First-principles data

Task: estimate the DFT (r2SCAN) result for tetragonal intermetallic Zr4PdPt (P4/mcc, No. 124).
Answer: avg. Bader charge (Zr) 0.89 e, avg. Bader charge (Pd) -1.63 e and avg. Bader charge (Pt) -1.95 e

Task: estimate the DFT (r2SCAN) result for tetragonal intermetallic Sc6CoRu (I4/mmm, No. 139).
Answer: avg. Bader charge (Sc) 0.76 e, avg. Bader charge (Co) -1.86 e and avg. Bader charge (Ru) -2.71 e

Q: What does DFT (r2SCAN) give for tetragonal intermetallic NiRh6Ir (P4/mmm, No. 123)?
A: The avg. Bader charge (Ni) is 0.24 e, the avg. Bader charge (Rh) is -0.02 e and the avg. Bader charge (Ir) is -0.13 e.

Task: estimate the DFT (r2SCAN) result for monoclinic intermetallic Pd2Pt3Cu3 (C2/m, No. 12).
Answer: avg. Bader charge (Pd) -0.05 e, avg. Bader charge (Pt) -0.31 e and avg. Bader charge (Cu) 0.34 e

Q: What does r²SCAN+rVV10 give for monoclinic TlSe2Cl6 (C2/c, No. 15)?
A: The avg. Bader charge (Tl) is 0.79 e, the avg. Bader charge (Se) is 0.84 e and the avg. Bader charge (Cl) is -0.41 e.

Q: What does r²SCAN+rVV10 give for triclinic lithium calcium hafnium chloride Li2CaHfCl8 (P-1, No. 2)?
A: The avg. Bader charge (Li) is 0.90 e, the avg. Bader charge (Ca) is 1.61 e, the avg. Bader charge (Hf) is 2.51 e and the avg. Bader charge (Cl) is -0.74 e.

Task: estimate the DFT (r2SCAN) result for L21 Cu2HfAl.
Answer: avg. Bader charge (Cu) -1.24 e, avg. Bader charge (Hf) 1.48 e and avg. Bader charge (Al) 1.00 e

Q: What does DFT (r2SCAN) give for monoclinic zirconium aluminum silicide Zr2AlSi (P21/m, No. 11)?
A: The avg. Bader charge (Zr) is 1.24 e, the avg. Bader charge (Al) is -0.15 e and the avg. Bader charge (Si) is -2.33 e.